Simulation summary

1. AgMgBa(100) surface (I4/mmm), 7.1 Å thick layer: HSE06 work function Φ 2.70 eV
2. MoTi4(101) surface (I4/m), 8.7 Å thick layer: r2SCAN+D3(BJ)-ATM work function Φ 3.66 eV
3. MoTi(100) surface (Pmmn), 4.4 Å thick layer: PBEsol work function Φ 4.45 eV
4. Ni5Si, (010) surface slab, ca. 11 Å thick, outermost nickel exchanged for cobalt: r2SCAN (remark: doubtful) work function Φ 4.33 eV
5. Rh4Cu (R-3m), (10-11) surface, 4.6 Å film: HSE12s work function Φ 4.92 eV
6. In3AuBa(100) surface (I4mm), 4.7 Å thick layer: v2-sregTM work function Φ 3.61 eV
7. Pt2La3Ge4(010) surface (C2/m), 6.5 Å thick layer: PBEsol work function Φ 3.78 eV
8. Pd4Bi3 (I4/mmm), (101) surface, 7.0 Å film: HSE06 work function Φ 4.39 eV
9. ordered Y2Si0.5Ge0.5S(100) surface (I-4m2), 11.3 Å thick layer: r2SCAN+SOC work function Φ 3.72 eV
10. PdFeP(100) surface (P4/nmm), 10.8 Å thick layer: r2SCAN+rVV10 work function Φ 4.95 eV
11. Mo2NbTiN4(11-20) surface (P-6m2), 4.3 Å thick layer: HISS work function Φ 3.81 eV
12. CuAuYSi2, (100) surface slab, ca. 10 Å thick, outermost gold exchanged for cadmium: optB88-vdW work function Φ 4.57 eV
13. In2Ag3Au2(001) surface (C2/m), 13.1 Å thick layer: PBEsol work function Φ 4.20 eV
14. Al3PtNb2(10-10) surface (P63/mmc), 13.5 Å thick layer: r2SCAN work function Φ 3.97 eV
15. Zr4SnC2Se (P-6m2), (11-20) surface, 8.5 Å film: r2SCAN work function Φ 3.45 eV
16. CuLaGe2(001) surface (Cmcm), 6.3 Å thick layer: PBEsol work function Φ 4.10 eV
17. ordered Nb2W0.5Mo2.5(110) surface (P4/mmm), 6.8 Å thick layer: HSE06 work function Φ 4.67 eV
18. BiZr(110) surface (P4/nmm), 11.2 Å thick layer: PBEsol work function Φ 4.12 eV
19. ZnNb4Si(101) surface (P4/mcc), 3.9 Å thick layer: r2SCAN work function Φ 4.10 eV
20. RhLaGe(100) surface (I41md), 8.7 Å thick layer: PBEsol work function Φ 3.28 eV
21. PdZn3 (I4/mmm), (100) surface, 7.4 Å film: HSE06 work function Φ 4.32 eV
22. NbCs2Cl4I2(100) surface (I4/mmm), 15.4 Å thick layer: PBEsol work function Φ 4.29 eV
23. WAgCu, (100) film, about 11 Å thick: r2SCAN work function Φ 4.36 eV
24. AuAsTe(010) surface (Cm), 10.0 Å thick layer: LDA work function Φ 4.95 eV
25. GaCu4Pt(10-10) surface (P-3m1), 3.6 Å thick layer: r2SCAN work function Φ 4.49 eV
26. iron chromium sulfide (FeCr2S4) (C2/m), (010)-oriented surface, 7.8 Å thick layer: r2SCAN (remark: doubtful: the cell isn't fully relaxed) work function Φ 4.97 eV
27. ordered Sn0.4Si0.2Ge0.4(100) surface (C2/m), 9.4 Å thick layer: TM work function Φ 4.18 eV
28. TaW3Mo4 (Immm), (010) surface, 8.9 Å film: r2SCAN work function Φ 4.71 eV
29. BaSrIn (F-43m), (110) surface, 14.4 Å film: PBEsol work function Φ 2.76 eV
30. Au8Ag3Ga2 (Cmmm), (110) surface, 7.0 Å film: r2SCAN (remark: doubtful) work function Φ 4.69 eV
31. ZrCaP(100) surface (P4/nmm), 6.2 Å thick layer: r2SCAN work function Φ 3.49 eV
32. Pd4AuIn (C2/m), (010) surface, 3.9 Å film: PBEsol work function Φ 5.00 eV